sillenite-type Bi12TiO20, Mn_Ti, at the chemical potential limit most favorable to the defect | r2SCAN with HSE06 band edges | formation energy with Fermi level at valence band top (charge 0) 0.62 eV
Ta2B(211) [I4/mcm]/SiO2(01-11) [P3_221] interface | r2SCAN+rVV10 | interface dipole 0.46 eV
Ba3Np2O4N3 (P-1) | r²SCAN | volume 17.5 Å³ per atom
Sr5BiAs2 (I4/mcm) | r2SCAN+rVV10 | magnetic moment 0.00 μB per atom
LaCuAuGa2 (Imm2), gold-197 Mössbauer spectra | r²SCAN | quadrupole splitting (Au) 0.28 mm/s | field gradient Vzz (Au) 2.58 ×10²¹ V/m² | field gradient's asymmetry (Au) 0.41
Ba3Au2Sn4 (C2/m), 197Au Mössbauer spectrum | r²SCAN | quadrupole splitting (Au) 2.91 mm/s | field gradient Vzz (Au) 27.3 ×10²¹ V/m² | field gradient's asymmetry (Au) 0.12
interface between a-Sr0.6Ca0.4O and GaN | r2SCAN with hybrid band edges (remark: a learned potential made the glass; this method failed a lab check: barrier for electrons) | electron barrier 1.374 eV
CrCoNi14 (Amm2) | r2SCAN with spin–orbit coupling | orbital moments (spins along a, Cr) -0.001 μB | orbital moments (spins along b, Cr) -0.005 μB
Y2CoFeO6 (C2/m) | r2SCAN+U shifted to the HSE06 gap | refractive index at long wavelengths 2.28 | electronic permittivity 5.22 | refractive index at 589 nm 2.39 | birefringence at long wavelengths 0.049 | birefringence at 589 nm 0.055 | Abbe number 15
Ba2Ag3AuBi4 (P-4m2) | r2SCAN+rVV10 | field gradient Vzz (Au) -2.37 ×10²¹ V/m² | field gradient's asymmetry (Au) 0.00
Nb4As3 (Cmcm) | r²SCAN | elastic constant (C13) 101 GPa
RbCoUS3 (Cmcm) | r²SCAN | magnetic moment 0.00 μB per atom
2D heterostructure WSSe/MoO3 | r2SCAN+rVV10 (remark: unreliable, as it has next to no gap) | spacing 2.963 Å
NdOs2B2 (Fddd) | r²SCAN | field gradient Vzz (Os) 34.1 ×10²¹ V/m² | field gradient's asymmetry (Os) 0.53 | quadrupole coupling size (Os) 708 MHz | highest NQR line (Os) 370 MHz
Zr3AuC (Cmcm) | r²SCAN | field gradient Vzz (Au) 28.0 ×10²¹ V/m² | field gradient's asymmetry (Au) 0.64 | quadrupole coupling size (Au) 370 MHz | highest NQR line (Au) 197 MHz | field gradient's asymmetry (C) 0.18
β-Ga2O3, (V_O + V_O) complex | HSE06 (remark: shallow levels aren't counted) | lowest stable charge 0 e